Computed values

According to r2SCAN+rVV10, the band of the Zn-O stretch of O bonded to Hf and Zn (mixed with the bend of OH bonded to Hf and Si; the lower in wavenumber of 2 such; one mode per cell) at the reacting site after the step Hf-O-H* + ZnEt2 → Hf-O-ZnEt* + C2H6 (earlier: HfCl4 binds at O-H and loses Cl as HCl, then H2O replaces the grafted group's Cl with OH, releasing HCl (three times)) on α-cristobalite SiO₂(101) slab bearing 4.9 single silanols (≡Si-OH) per square nanometer of surface (1.6 nm² per periodic cell) (remark: not checked against measurements; the product may have lower forms; less sure, as it couples to atoms that were held) has a per-cell infrared absorption intensity for light polarized normal to the surface of 9.9 km/mol.
According to r2SCAN ΔSCF on r2SCAN+rVV10 geometries, a Ga atom (bonded to 3 C, and to As of the surface) of intact adsorbed GaEt3 on GaAs(110) (clean surface) (0.74 nm⁻² coverage) (remark: not checked against measurements; at best metastable, as a reacted form is lower) has a Ga 2p3/2 CLS relative to gas-phase GaEt3 reference (Ga bonded to 3 C) of -1.91 eV, an initial-state part of the Ga 2p3/2 shift (relative to Ga bonded to 3 C in gaseous GaEt3) of 0.11 eV and a final-state (screening) part of the Ga 2p3/2 shift (relative to Ga bonded to 3 C in gaseous GaEt3) of -2.02 eV.
At the DD-r2SCAN level, the vacancy–Be complex (Vac_O–Be_Ga) in β-gallia [C2/m] (Ga site: 4-fold O coordination, mean distance 1.84 Å, O site: 3-fold Ga coordination, mean distance 1.91 Å, net moment 1 μB (q = 0) and 0 μB (q = -1), metastable geometry for q = -1) (remark: one charge is never the lowest (negative U); such values missed their lab check) shows a ΔE_rel at q = 0, initial geometry q = -1 of 2.04 eV, an electron–phonon coupling strength (Huang–Rhys factor) in charge state 0, from the geometry of charge state -1 of 73, a ħω_eff, charge state q = 0, along the 0/-1 configuration coordinate of 25 meV and a ħω_eff, charge state q = -1, along the 0/-1 configuration coordinate of 23 meV.
According to r2SCAN+rVV10, wurtzite-phase GaN in which arsenic occupies 4.17% of the anion positions (Ga₄₈N₄₆As₂ cell at its equilibrium lattice parameters) has a volume per cation site of 23.32 Å3, an axial ratio c/a of 1.628 and an average internal cell parameter u, in units of c of 0.3768.
At the r2SCAN+rVV10//rev-vdW-DF2 level, the MoCl₄* + H* → MoCl₃* + HCl* step on Si-terminated Mo₃Si(110) bearing a H precoverage of 14.8 atoms per nm² (slab cell with a surface area of 1.35 nm²) (remark: the same calculation in rev-vdW-DF2 missed its lab check on clean surfaces' barriers; an adsorbed state may be short-lived; the layer rearranges into a higher form than its reference, and a lower one may exist; the barrier may be too low, as DFT didn't follow the whole path; only an estimate, as no saddle converged) shows a barrier height from the separately adsorbed reactants of 2.97 eV.
At the HSE06 ΔSCF on r2SCAN geometries level, the vacancy–P complex (Vac_O–P_Si) in zircon-type ZrSiO₄ (charge -3, atom: P with 1 O at 1.68 Å and 1 Zr at 2.40 Å, part of the defect) (remark: such values missed their lab check, which had only other elements) shows a ΔEB(P 2p) relative to P_Si (q = +1) of -7.38 eV.
According to harmonic transition-state theory on r2SCAN+rVV10//rev-vdW-DF2, BH₃* → BH₂* + H* on Ir(111) with 2.5 nm⁻² of preadsorbed N,N'-dimethylacetamidinate (1.61 nm² cell, Me-amd: N,N'-dimethylacetamidinate) (remark: the same calculation in rev-vdW-DF2 missed its lab check on clean surfaces' barriers; no saddle was found on the path; further bonds break past the saddle) has a log10(kf/s⁻¹) at 200 °C of 13.0, a log10(kf/s⁻¹) at 300 °C of 13.1, a log10(kf/s⁻¹) at 400 °C of 13.1 and a log10 of the reverse rate constant in s⁻¹ at 300 °C, per site at unit coverages of 12.4.
At the r2SCAN+rVV10 level, a gain peak (mostly the symmetric C-H stretch of CH3 bonded to Si; the higher in wavenumber of 2 such) in the infrared difference spectrum (after less before, reacting groups only, field normal to the surface, 20 cm-1 line width) of the step O-H* + SiMe3(NMe2) → O-SiMe3* + HNMe2 on hydroxylated (111) facet of bixbyite-structured Y₂O₃ with 3.1 bridged OH groups/nm² (1.9 nm² per periodic cell) (remark: such values missed their lab check in r2SCAN+rVV10; the product may have lower forms) shows a wave number (harmonic) of 2979 cm-1.
According to DD-PBE0, an O vacancy in amorphous In-Sn-Zn oxide (In:Sn:Zn = 3:1:2) (mean over sites, Fermi level at the conduction band minimum, against ½O2) (remark: a learned potential made the glass; not checked against measurements; some of its traps are shallow in r2SCAN, and may ionise in a larger cell; at some sites another trap is over 1 eV lower) has a formation energy in charge state 0 of 3.18 eV.
According to r2SCAN, hexagonal germanium (Ge) [P6₃/mmc] (hexagonal-diamond structure, in tension along [0001], other stresses relaxed) (remark: on a k-mesh that may miss the band edges) has a theoretical E_gap (tensile strain = 12.5%) of 0.00 eV, a theoretical E_gap (tensile strain = 15%) of 0.00 eV, a theoretical E_gap (tensile strain = 17.5%) of 0.00 eV, a theoretical E_gap (tensile strain = 20%) of 0.00 eV and a theoretical E_gap (tensile strain = 22.5%) of 0.00 eV.
At the DD-PBE0 on HSE06 geometries level, Ni replacing Ti in anatase (titania) (charge -1, spin 1/2, about D2d symmetry, nucleus: Ti with 6 O at 1.85 to 1.99 Å, 3.75 Å from the atom with the most spin, mean of 4 alike) shows a spin density integrated over the atom's Voronoi cell of 0.013 electrons.
According to LAK on r2SCAN geometries, an In atom (bonded to 6 O at 2.13 to 2.25 Å) (the lower in coupling of 2 such) in a-InGaO (In:Ga = 2:1) (quenched sample no. 4, free of defects) (remark: such values missed their lab check, which had only other elements; a learned potential made the glass) has a ¹¹⁵In quadrupole coupling C_Q (eQV_zz/h) of -69 MHz.